{"compound": "TiMoN₂", "space_group": "R3̄m", "system": "at 12 GPa", "method": "DFT-PBE", "unit-cell parameter a [Å]": 2.971, "c lattice constant [Å]": 14.91, "theoretical density [g/cm3]": 7.509, "⟨d_NN⟩ [Å]": 2.097, "smallest first-neighbour distance of titanium [Å]": 2.075, "longest Ti bond length in the first coordination shell [Å]": 2.075}
{"compound": "ordered W₀.₅Mo₀.₅Se₃", "space_group": "P4/mmm", "method": "DFT (r2SCAN)", "remark": "doubtful: it includes the strain energy of another functional's geometry", "ΔE_f [eV per atom]": 0.2}
{"compound": "ordered FeSe₀.₅Te₀.₅", "space_group": "Pmmn", "system": "-1.6% uniaxial strain along [001]", "method": "DFT-PBEsol", "total magnetic moment per atom [Bohr magnetons per atom]": 0.8}
{"compound": "Sr₆CN₂S", "space_group": "P4/mmm", "method": "DFT-PBEsol", "theoretical density [g/cm3]": 4.044, "⟨d_NN⟩ [Å]": 2.676, "unit-cell parameter a [Å]": 4.950, "c lattice constant [Å]": 10.02, "mean distance d_avg of the 12 nearest atoms from the S site [Å]": 3.645}